Formula, Symmetry, Method, Mean distance from the Li site to its 6 nearest neighbours [Å]
monoclinic Li3In2CoO6, #12, DFT-r2SCAN, 2.207
monoclinic ordered Rb0.5Li0.5BiO2, #5, DFT-PBE, 2.483
LiAsBr4, C2/m, PBE+D3(BJ), 2.692